DFT-PBEsol run on Cs3RbLi2In2F12 [R3m] finished: calculated band-gap energy = 5.40 eV
DFT (LDA) run on HfTiSi2 [Pmc21] finished: calculated band-gap energy = 0.00 eV
DFT (LDA) run on Sr2HfFeO6 [Fm-3m] finished: calculated band-gap energy = 0.00 eV
DFT-HSE06 run on Ba2PbHfO6 [P4/mmm] finished: calculated band-gap energy = 2.87 eV
DFT-PBE run on SrRuO3 [Pnma], -2% uniaxial strain along [001] finished: calculated band-gap energy = 0.00 eV [measured: unstrained SrRuO3 (Pnma): band gap = 0 eV (a metal, no gap)]
HSE06@PBE run on GeSi2N4 [Pm], biaxially strained by -1.2% in the (100) plane finished: calculated band-gap energy = 5.55 eV
PW91 run on 6H-silicon carbide finished: calculated band-gap energy = 2.04 eV [measured: band gap = 3.0 eV (6H, indirect)]
HSE06@PBE run on WMoO6 [Pmm2], +0.75% uniaxial strain along [001] finished: calculated band-gap energy = 1.84 eV
DFT-PBE run on Al3Ti2N3O4 [I-4m2] finished: calculated band-gap energy = 0.00 eV
HSE06@PBE run on BeCd4Se2Te3 [Cm], -2% uniaxial strain parallel to [001] finished: calculated band-gap energy = 1.39 eV
HSE06@PBE run on ordered Ge1.5Si1.5N4 [R3] finished: calculated band-gap energy = 4.81 eV
PBE0 run on ordered Sn0.125Ge0.125Si0.75 [P-42m], pressurized to 6 GPa finished: calculated band-gap energy = 1.30 eV